LiLa2TaO6 (space group P21/c)
functional: DFT (PBE)
remark: doubtful
hole mass (harmonic mean over directions): 2.215 m_e

pre-perovskite TiPbO3 (space group I4/m)
functional: optB88-vdW
hole mass (harmonic mean over directions): 1.391 m_e

BiSbSTe2 (space group R3m), -1% biaxial strain parallel to (0001)
functional: PBE+D3(BJ)
hole mass (harmonic mean over directions): 0.181 m_e
energy relative to the unstrained cell: 1.447 meV/atom
mean in-plane stress, positive in tension: -0.790 GPa

MoWO6 (space group P4mm), -3.6% uniaxial strain along [110], other dimensions held
functional: GLLB-SC
remark: doubtful: the cells may differ in a second way, such as a distortion that only some of them made, so their differences needn't come from the stated change
hole mass (harmonic mean over directions): 2.328 m_e

Sr2ZrSnO6 (space group I4/m), +1.5% biaxial strain in the (001) plane
functional: DFT (r2SCAN)
remark: doubtful
hole mass (harmonic mean over directions): 2.116 m_e

Ge3Si3N8 (space group R-3m)
functional: DFT (PBEsol)
hole mass (harmonic mean over directions): 0.815 m_e
shear modulus (Hill average): 205.4 GPa
Young's modulus (Hill average): 490.6 GPa
elastic constant C11: 584.6 GPa
elastic constant C12: 128.9 GPa

Li6AsO5Cl (space group F-43m)
functional: DFT (PBEsol)
remark: doubtful
hole mass (harmonic mean over directions): 2.415 m_e

RbH8InN4 (space group P4/n), +0.75% biaxial strain parallel to (001)
functional: DFT (PBEsol)
hole mass (harmonic mean over directions): 2.992 m_e
energy relative to the unstrained cell: -0.091 meV/atom
mean in-plane stress, positive in tension: 0.024 GPa

HgPSe3 (space group C2/m)
functional: vdW-DF-cx
remark: doubtful: the gap is so narrow that the bands may be inverted
hole mass (harmonic mean over directions): 0.603 m_e

Al2Ga2InYSb6 (space group Cm)
functional: DFT (PBEsol)
remark: doubtful: the gap is so narrow that the bands may be inverted
hole mass (harmonic mean over directions): 0.106 m_e

Al3P2As (space group P3m1)
functional: DFT (PBEsol)
hole mass (harmonic mean over directions): 0.307 m_e
shear modulus (Hill average): 43.60 GPa
Young's modulus (Hill average): 111.0 GPa
elastic constant C11: 148.5 GPa
elastic constant C12: 52.97 GPa

NaSr3BiO6 (space group R-3c)
functional: DFT (PBE)
remark: doubtful
hole mass (harmonic mean over directions): 2.412 m_e

VInMg2O6 (space group Cc)
functional: DFT (PBE)
remark: doubtful
hole mass (harmonic mean over directions): 2.942 m_e

YScInN3 (space group P3m1)
functional: DFT (PBEsol)
remark: doubtful
hole mass (harmonic mean over directions): 0.414 m_e

Mg4Cd3S4Se3 (space group R3m), +1.2% biaxial strain parallel to (11-20)
functional: DFT (LDA)
hole mass (harmonic mean over directions): 0.426 m_e

NbInO4 (space group Cmmm)
functional: DFT (r2SCAN)
hole mass (harmonic mean over directions): 1.942 m_e